- low-density a-InGaZnO4 model with ρ = 5.24 g·cm⁻³, without defects: DFT-r2SCAN (remark: such values missed their lab check; a learned potential made the glass) ¹⁷O ⟨abs(C_Q)⟩ (mean over 8 quenched cells) 4.07 MHz, mean absolute C_Q(¹⁷O), min. of 8 quenched samples 3.85 MHz, average magnitude of the ¹⁷O quadrupole coupling constant C_Q, highest of 8 melt-quenched structures 4.26 MHz, scatter (1σ) of the mean size of the quadrupole coupling C_Q of ¹⁷O (over 8 quenched samples) 0.13 MHz, mean size of the quadrupole coupling C_Q of ⁶⁷Zn (mean over 8 quenched samples) 25.6 MHz, mean size of the quadrupole coupling C_Q of ⁶⁷Zn (lowest of 8 quenched samples) 23.0 MHz